Simulation summary

crystal	symmetry	theory	result
FeCo2Pt5	Pbam	r²SCAN	number of electrons in occupied 3d states per Fe atom 6.5; band center ε_3d − E$_F$ of occupied Fe states -3.65 eV; number of electrons in occupied 3d states per Co atom 7.6; band center ε_3d − E$_F$ of occupied Co states -2.64 eV; number of electrons in occupied 5d states per Pt atom 9.0; band center ε_5d − E$_F$ of occupied Pt states -3.60 eV
Nb$_3$Fe$_2$	P4/mmm, #123	r²SCAN	number of electrons in occupied 4d states per Nb atom 4.3; band center ε_4d − E$_F$ of occupied Nb states -2.29 eV; number of electrons in occupied 3d states per Fe atom 6.8; band center ε_3d − E$_F$ of occupied Fe states -2.26 eV
Y$_3$RhPt$_2$Al$_2$Sn	Amm2, #38	r²SCAN	number of electrons in occupied 4d states per Y atom 2.1; band center ε_4d − E$_F$ of occupied Y states -2.68 eV; number of electrons in occupied 4d states per Rh atom 8.5; band center ε_4d − E$_F$ of occupied Rh states -2.66 eV; number of electrons in occupied 5d states per Pt atom 9.0; band center ε_5d − E$_F$ of occupied Pt states -3.61 eV
Rb$_3$SnBiSb$_2$	Cm, #8	r2SCAN+rVV10	number of electrons in occupied 6s states per Bi atom 1.8; band center ε_6s − E$_F$ of occupied Bi states -10.57 eV; number of electrons in occupied 6p states per Bi atom 3.9; band center ε_6p − E$_F$ of occupied Bi states -1.74 eV; number of electrons in occupied 5s states per Sb atom 1.7; band center ε_5s − E$_F$ of occupied Sb states -9.50 eV
YSnF$_7$	P2$_1$, #4	r²SCAN	number of electrons in occupied 2p states per F atom 5.6; centroid of the occupied F 2p PDOS (E$_{VBM}$ = 0) -1.65 eV
BaLaPt$_2$	P4/mmm, #123	r²SCAN	number of electrons in occupied 5d states per Pt atom 9.2; band center ε_5d − E$_F$ of occupied Pt states -2.99 eV
ordered CaGa$_{3.5}$Al$_{0.5}$	P-4m2, #115	r²SCAN	number of electrons in occupied 4s states per Ga atom 1.1; band center ε_4s − E$_F$ of occupied Ga states -7.02 eV; number of electrons in occupied 4p states per Ga atom 2.4; band center ε_4p − E$_F$ of occupied Ga states -3.74 eV; number of electrons in occupied 3p states per Al atom 2.1; band center ε_3p − E$_F$ of occupied Al states -4.13 eV
AcRe2O8Br	C2/m	r²SCAN	number of electrons in occupied 6d states per Ac atom 1.0; centroid of the occupied Ac 6d PDOS (E$_{VBM}$ = 0) -3.29 eV; number of electrons in occupied 5f states per Ac atom 0.4; centroid of the occupied Ac 5f PDOS (E$_{VBM}$ = 0) -2.59 eV; number of electrons in occupied 5d states per Re atom 3.8; centroid of the occupied Re 5d PDOS (E$_{VBM}$ = 0) -5.22 eV
Ti$_6$Al$_2$O	Fm-3m, #225	r²SCAN	number of electrons in occupied 3d states per Ti atom 2.9; band center ε_3d − E$_F$ of occupied Ti states -1.31 eV; number of electrons in occupied 3p states per Al atom 2.6; band center ε_3p − E$_F$ of occupied Al states -2.41 eV; number of electrons in occupied 2p states per O atom 4.9; band center ε_2p − E$_F$ of occupied O states -7.25 eV
trigonal SrVTeO₆	P312	r²SCAN	number of electrons in occupied 2p states per O atom 5.0; centroid of the occupied O 2p PDOS (E$_{VBM}$ = 0) -4.04 eV
KCuPuBr$_6$	C2/c, #15	r2SCAN+U+rVV10	number of electrons in occupied 3p states per K atom 6.0; band center ε_3p − E$_F$ of occupied K states -13.04 eV; number of electrons in occupied 3d states per Cu atom 9.8; band center ε_3d − E$_F$ of occupied Cu states -2.25 eV; number of electrons in occupied 6d states per Pu atom 2.1; number of electrons in occupied 5f states per Pu atom 5.0
BeInVF$_6$	P1, #1	r2SCAN+U+rVV10	number of electrons in occupied 2p states per F atom 5.6; centroid of the occupied F 2p PDOS (E$_{VBM}$ = 0) -5.09 eV
CsMg$_2$In$_2$Cl$_7$	R32, #155	r2SCAN+rVV10	number of electrons in occupied 5p states per Cs atom 6.0; centroid of the occupied Cs 5p PDOS (E$_{VBM}$ = 0) -6.98 eV; number of electrons in occupied 5s states per In atom 1.9; centroid of the occupied In 5s PDOS (E$_{VBM}$ = 0) -1.92 eV; number of electrons in occupied 5p states per In atom 0.9; number of electrons in occupied 3p states per Cl atom 5.7
SrAg6Al4	P-6m2	r²SCAN	number of electrons in occupied 4d states per Ag atom 9.8; band center ε_4d − E$_F$ of occupied Ag states -5.47 eV; number of electrons in occupied 3p states per Al atom 2.6; band center ε_3p − E$_F$ of occupied Al states -3.09 eV
Ni$_8$Ir$_2$Ga	C2/m, #12	r²SCAN	number of electrons in occupied 3d states per Ni atom 8.8; band center ε_3d − E$_F$ of occupied Ni states -2.17 eV; number of electrons in occupied 5d states per Ir atom 8.0; band center ε_5d − E$_F$ of occupied Ir states -3.75 eV; number of electrons in occupied 4s states per Ga atom 1.3; band center ε_4s − E$_F$ of occupied Ga states -7.79 eV
TlYIn2Cl6	P21/c	r2SCAN+rVV10	number of electrons in occupied 5p states per In atom 0.8; number of electrons in occupied 3p states per Cl atom 5.4; centroid of the occupied Cl 3p PDOS (E$_{VBM}$ = 0) -2.67 eV
RbErP$_2$O$_7$	P2$_1$/c, #14	r²SCAN	number of electrons in occupied 2p states per O atom 5.0; centroid of the occupied O 2p PDOS (E$_{VBM}$ = 0) -2.53 eV
ordered Cs$_{1.5}$Rb$_{0.5}$HgCl$_4$	P-3m1, #164	r2SCAN+rVV10	number of electrons in occupied 5p states per Cs atom 6.0; centroid of the occupied Cs 5p PDOS (E$_{VBM}$ = 0) -6.44 eV; number of electrons in occupied 4p states per Rb atom 6.0; centroid of the occupied Rb 4p PDOS (E$_{VBM}$ = 0) -8.55 eV; number of electrons in occupied 5d states per Hg atom 10; centroid of the occupied Hg 5d PDOS (E$_{VBM}$ = 0) -4.94 eV
Ba2NiP2	C2/m	r2SCAN+rVV10	number of electrons in occupied 5p states per Ba atom 6.0; band center ε_5p − E$_F$ of occupied Ba states -13.39 eV; number of electrons in occupied 3d states per Ni atom 9.0; band center ε_3d − E$_F$ of occupied Ni states -1.57 eV; number of electrons in occupied 3p states per P atom 4.4; band center ε_3p − E$_F$ of occupied P states -2.46 eV
VPd$_5$Au$_2$	I4/mmm, #139	r²SCAN	number of electrons in occupied 3d states per V atom 3.6; band center ε_3d − E$_F$ of occupied V states -2.13 eV; number of electrons in occupied 4d states per Pd atom 9.3; band center ε_4d − E$_F$ of occupied Pd states -2.77 eV; number of electrons in occupied 5d states per Au atom 9.7; band center ε_5d − E$_F$ of occupied Au states -4.16 eV
Ca3IrSi3	Cmcm	r²SCAN	number of electrons in occupied 5d states per Ir atom 8.3; band center ε_5d − E$_F$ of occupied Ir states -2.73 eV; number of electrons in occupied 3p states per Si atom 3.5; band center ε_3p − E$_F$ of occupied Si states -2.72 eV
Nb$_3$WRe	Cmcm, #63	r²SCAN	number of electrons in occupied 4d states per Nb atom 4.2; band center ε_4d − E$_F$ of occupied Nb states -2.23 eV; number of electrons in occupied 5d states per W atom 5.0; band center ε_5d − E$_F$ of occupied W states -2.08 eV; number of electrons in occupied 5d states per Re atom 5.9; band center ε_5d − E$_F$ of occupied Re states -2.50 eV
CoRh$_2$Ir	I-4m2, #119	r²SCAN	number of electrons in occupied 3d states per Co atom 7.6; band center ε_3d − E$_F$ of occupied Co states -2.91 eV; number of electrons in occupied 4d states per Rh atom 8.2; band center ε_4d − E$_F$ of occupied Rh states -3.17 eV; number of electrons in occupied 5d states per Ir atom 7.9; band center ε_5d − E$_F$ of occupied Ir states -3.47 eV
Ce$_2$Rh$_3$Sn$_5$	Cmc2$_1$, #36	r²SCAN	number of electrons in occupied 5d states per Ce atom 2.3; band center ε_5d − E$_F$ of occupied Ce states -2.60 eV; number of electrons in occupied 4f states per Ce atom 1.1; band center ε_4f − E$_F$ of occupied Ce states -0.40 eV; number of electrons in occupied 4d states per Rh atom 8.4; band center ε_4d − E$_F$ of occupied Rh states -2.44 eV